Compound  Symmetry  Theory  Formation enthalpy [eV/atom]  lab value
AuBiPd4  C2/m  DFT-r2SCAN  -0.18  -
CoNpPt  Imma  DFT-r2SCAN  -0.54  -
AlPS2Se2  C2  DFT-HSE06  -0.59  -
wolframite-type nickel molybdate  -  r2SCAN+U  -1.74  NiMoO4 (C2/m): formation enthalpy -251.3 kcal/mol, or -1.816 eV/atom (298 K)
PdSbO4  Cmmm  r2SCAN+rVV10  -1.08  -
CoGa2Mg  P2_1/c  DFT-r2SCAN  -0.22  -
CrFO  Pmn2_1  r2SCAN+U+rVV10  -2.63  -
cubic perovskite strontium metasilicate  -  DFT-r2SCAN  -2.99  SrSiO3 (C2/c): formation enthalpy -371.2 kcal/mol (single crystal, 298 K)
lithium pyrophosphate (Li4P2O7)  P-1  DFT-HSE06  -2.47  -
cubic perovskite strontium titanate  -  DFT-r2SCAN  -3.45  formation enthalpy -398.9 kcal/mol, or -3.46 eV/atom
A-site-ordered perovskite Cu3LaO12Ru4  -  DFT-r2SCAN  -1.39  -
Lu2MnSn2  C2/m  DFT-r2SCAN  -0.55  -
Co2O4Sr  P2_1/m  r2SCAN+U  -1.78  -
Al5La  P6/mmm  DFT-r2SCAN  -0.29  -
ORuZr3  Cmcm  DFT-r2SCAN  -1.43  -
Pt2ZrIn  P63/mmc  DFT-r2SCAN  -0.96  -
CsSbSnTe3  P2_1/m  r2SCAN+rVV10  -0.53  -
lithium dichromate (Li2Cr2O7)  C2/c  DFT-r2SCAN  -1.98  -
RhZn3  I4/mmm  DFT-r2SCAN  -0.36  -
Co2Fe2Ge  R-3m  DFT-r2SCAN  -0.17  -
In2Te4V  P-3m1  r2SCAN+rVV10  -0.49  -
CoIr5  Cmmm  DFT-r2SCAN  0.01  -
Co2(TeO3)F2  Pnma  r2SCAN+U  -1.69  -
cyanochroite (K2Cu(SO4)2·6H2O)  -  r2SCAN+U+rVV10  -1.38  -
inverse spinel lithium tetrafluoronickelate(II)  P4_122  r2SCAN+U  -2.80  -
Zr2Co21B6  Fm-3m  DFT-r2SCAN  -0.20  -
S2Sb2Te  C2/m  r2SCAN+rVV10  -0.22  -
GaLi2Pd  F-43m  r2SCAN+rVV10  -0.52  -
Cs2PaF7  C2/c  DFT-r2SCAN  -3.77  -
cyclodecasulfur (sulfur)  -  r2SCAN+rVV10  0.03  S (monoclinic, P21/c): formation enthalpy 0.3 kJ/mol (relative to orthorhombic S)
Mn24Al5  I-43m  DFT-r2SCAN  -0.05  -
gamma-titanium monohydride  P4_2/mmc  DFT-r2SCAN  -0.42  -